First-principles data

crystal  symmetry  case  method  remark  result  observed
tetragonal ZnNiSi  P42/mmc, No. 131  -  HSE06  -  density of states within about 0.2 eV of the Fermi level 0.378 states/eV per atom  -
hexagonal dimolybdenum nitride  P63/mmc, No. 194  -  LDA  -  density of states within about 0.2 eV of the Fermi level 0.837 states/eV per atom  -
rhombohedral AgNi2Co  R-3m, No. 166  -  PBEsol  -  density of states within about 0.2 eV of the Fermi level 1.208 states/eV per atom; mean Fermi velocity 2.909 10⁵ m/s; spin polarisation near the Fermi level -72.69 %; shear modulus (Hill average) 72.39 GPa; Young's modulus (Hill average) 192.3 GPa; elastic constant C11 321.0 GPa  -
tetragonal BiZr2Sc2Sb  I4mm, No. 107  on the lattice of Sc2Ti2BiSb  r2SCAN+rVV10  -  density of states within about 0.2 eV of the Fermi level 0.850 states/eV per atom  -
NbIr  P4/mmm  -  PBEsol  -  density of states within about 0.2 eV of the Fermi level 0.806 states/eV per atom; mean Fermi velocity 6.225 10⁵ m/s  -
η-Sn4Au  Ccce, No. 68  +0.8% uniaxial strain along [001]  HSE06  -  density of states within about 0.2 eV of the Fermi level 0.391 states/eV per atom; energy relative to the unstrained cell 0.282 meV/atom; uniaxial stress, positive in tension 0.573 GPa  -
orthorhombic InCuNi  Imma, No. 74  on the lattice of NiAuIn  TM  -  density of states within about 0.2 eV of the Fermi level 0.460 states/eV per atom; largest spin moment on one atom 0.000 μB  -
tetragonal BiCd4TeSBr  I-4m2, No. 119  -  PBEsol  -  density of states within about 0.2 eV of the Fermi level 0.327 states/eV per atom  -
L10 MnRh  P4/mmm  -  OFR2  -  density of states within about 0.2 eV of the Fermi level 0.745 states/eV per atom; mean Fermi velocity 3.952 10⁵ m/s; spin polarisation near the Fermi level 82.53 %; largest spin moment on one atom 3.523 μB  ordered moment 2.3 μB (tetragonal CuAu (L1_0) type, for Mn, 77 K, neutron diffraction)
tetragonal NiFeTi4  P4/mmm, No. 123  -  LDA  -  density of states within about 0.2 eV of the Fermi level 0.947 states/eV per atom  -
rhombohedral Ga2TeSe  R-3m, No. 166  -  r²SCAN  -  density of states within about 0.2 eV of the Fermi level 0.408 states/eV per atom; mean Fermi velocity 9.361 10⁵ m/s; Drude plasma energy (in the basal plane) 7.390 eV; Drude plasma energy (along c) 7.283 eV; resistivity times mean free path, ρλ (in the basal plane) 10.04 10⁻¹⁶ Ω m²; resistivity times mean free path, ρλ (along c) 10.42 10⁻¹⁶ Ω m²  -
tetragonal Ag2BaSi2  I4/mmm, No. 139  -  LDA (VWN)  -  density of states within about 0.2 eV of the Fermi level 0.371 states/eV per atom  -
Cu3Ir4Ge2  P-3m1  -  LDA  -  density of states within about 0.2 eV of the Fermi level 0.531 states/eV per atom  -
monoclinic Zr2HfN  C2, No. 5  -  PBEsol  -  density of states within about 0.2 eV of the Fermi level 0.597 states/eV per atom  -
orthorhombic Co5Ru  Cmmm, No. 65  -  r2SCAN+rVV10  -  density of states within about 0.2 eV of the Fermi level 0.691 states/eV per atom; spin polarisation near the Fermi level -51.38 %; largest spin moment on one atom 1.999 μB  -
rhombohedral Al4CuPtRh2  R-3m, No. 166  -  HSE06  -  density of states within about 0.2 eV of the Fermi level 0.169 states/eV per atom; shear modulus (Hill average) 75.68 GPa; Young's modulus (Hill average) 200.4 GPa; elastic constant C11 321.5 GPa; elastic constant C12 133.7 GPa; elastic constant C13 114.7 GPa  -
orthorhombic CuLa2Si  Pmmm, No. 47  on the lattice of La2AgSi  MS-B86bl  -  density of states within about 0.2 eV of the Fermi level 0.743 states/eV per atom; mean Fermi velocity 3.372 10⁵ m/s  -
α-VSr2O4  -  +2.4% biaxial strain in the (100) plane, other dimensions held  r2SCAN+D3(BJ)-ATM  -  density of states within about 0.2 eV of the Fermi level 0.298 states/eV per atom; spin polarisation near the Fermi level 98.87 %; largest spin moment on one atom 0.867 μB; energy relative to the unstrained cell 15.13 meV/atom; mean in-plane stress, positive in tension 7.201 GPa  -
hexagonal Mn2Ge  P63/mmc, No. 194  -0.5% biaxial strain in the (0001) plane  WC  -  density of states within about 0.2 eV of the Fermi level 0.948 states/eV per atom; spin polarisation near the Fermi level -29.56 %; largest spin moment on one atom 2.567 μB  -
Ta2AlC  R3m  on the lattice of V2AlC  r²SCAN  -  density of states within about 0.2 eV of the Fermi level 0.225 states/eV per atom; mean Fermi velocity 7.354 10⁵ m/s; Drude plasma energy (mean over directions) 5.696 eV; Drude plasma energy (in the basal plane) 6.692 eV; Drude plasma energy (along c) 2.784 eV; resistivity times mean free path, ρλ (mean over directions) 13.04 10⁻¹⁶ Ω m²  -
ScZnIn  F-43m  -  r²SCAN  -  density of states within about 0.2 eV of the Fermi level 0.201 states/eV per atom; mean Fermi velocity 3.872 10⁵ m/s; Drude plasma energy (mean over directions) 1.833 eV; resistivity times mean free path, ρλ (mean over directions) 54.71 10⁻¹⁶ Ω m²  -
tetragonal Ga3Y4Al  P4/mmm, No. 123  -  PBEsol  -  density of states within about 0.2 eV of the Fermi level 0.390 states/eV per atom; shear modulus (Hill average) 35.98 GPa; Young's modulus (Hill average) 92.18 GPa; elastic constant C11 136.3 GPa; elastic constant C12 15.05 GPa; elastic constant C13 59.22 GPa  -
tetragonal Au3RhV4  I4/mmm, No. 139  on the lattice of Ta4RhAu3  r²SCAN  doubtful: the cells may be in different spin or electronic states, so their differences needn't come from the stated change  density of states within about 0.2 eV of the Fermi level 0.798 states/eV per atom  -
cubic ZnIr2Hf  Fm-3m, No. 225  -  HSE06  -  density of states within about 0.2 eV of the Fermi level 0.061 states/eV per atom  -